DFT results

1. La2Fe3 (space group P-3m1): r2SCAN with spin–orbit coupling magnetocrystalline anisotropy constant 1.35 MJ/m³, magnetocrystalline anisotropy energy 0.32 meV per magnetic atom
2. NiIr3 (space group C2/m): r2SCAN with spin–orbit coupling magnetocrystalline anisotropy constant 1.41 MJ/m³, magnetocrystalline anisotropy energy 0.47 meV per magnetic atom, anisotropy field 16 T, κ (magnetic hardness) 5.89, theoretical maximum energy product 10 kJ/m³